Calculated properties

Calculations on double perovskite Ba2ZnMoO6 with r²SCAN yield an average volume per atom of 13.4 Å^3/atom. Calculations on RuFeCoGa (P-42m, tetragonal) with MACE-MPA-0 (machine-learned potential) yield an E_f of -0.16 eV/atom. With r²SCAN, we obtain for Ga5B3N7As (P3m1) (remark: doubtful: it includes the strain energy of another functional's geometry) an E_f of -0.40 eV/atom. With GGA-PBEsol, we obtain for TaMnRhPt (Pmmm, orthorhombic) (ferromagnetic alignment) a net magnetization of 0.53 Bohr magnetons per atom. With MGGAC, we obtain for RuNi2Cu5 (C2/m, monoclinic) a spin polarization near the Fermi level of -32.87 % and a largest atomic spin magnetic moment of 1.699 μ_B. Calculations on Cd5SeTe4 (I-4m2, tetragonal) with CAM-B3LYP yield a c33 of 57.86 GPa, a c44 of 24.11 GPa, a Poisson's ratio ν_H in the Hill approximation of 0.323, a longitudinal sound velocity v_l (polycrystalline) of 3.457 km/s, an aggregate shear-wave velocity V_S of 1.768 km/s and a θ_D from elastic constants of 181.9 K. With rVV10, we obtain for CGa4Cl6O (R3m, rhombohedral) (at 1 GPa) an average volume per atom of 24.2 Å^3/atom. Experimentally, Nb2C (β) has a formation enthalpy of -195 kJ/mol (298.15 K). With GGA-PBEsol, we obtain for Nb2C (P-3m1) an E_f of -0.55 eV/atom. Calculations on AlGa3N4 (Amm2, orthorhombic) (with the lattice vectors of AlIn3N4) with N12 yield an effective mass of electrons of 0.12 m0. With r²SCAN, we obtain for NbTa4Mo (C2/m, monoclinic) a ρ_calc of 14.34 g/cm^3, a mean nearest-neighbor separation of 2.783 Å, a cell length a of 9.848 Å, a lattice parameter b of 4.615 Å, a c-axis lattice parameter of 5.704 Å and a β angle of the conventional unit cell of 125.4 °. Calculations on Pd3Sb2 (Ibam, orthorhombic) with HSE yield an average volume per atom of 18.9 Å^3/atom. With optPBE-vdW, we obtain for Co5Pt2Pd (R3m, rhombohedral) (moments aligned ferromagnetically) a net magnetization of 1.19 Bohr magnetons per atom. With optPBE-vdW, we obtain for HfVMo2N4 (P3m1, trigonal) (remark: doubtful: the average over energy may be far from the value at the Fermi level itself, and can even change the other way) a mean density of states in a window of roughly ±0.2 eV centred on E_F of 0.475 states/eV per atom. With r²SCAN, we obtain for Y2AuMg (Fm-3m, cubic) an average volume per atom of 24.7 Å^3/atom. With PET-OMAD-S (machine-learned potential), we obtain for Ga2AlB2P5 (R3m, rhombohedral) (uniaxially strained by -1% along [0001]) a strain energy of 1.074 meV atom⁻¹ and a uniaxial normal stress (compression negative) of -2.111 GPa. With LAK, we obtain for Ti5CrSn2O (Cm, monoclinic) a calculated energy band gap of 0.00 eV.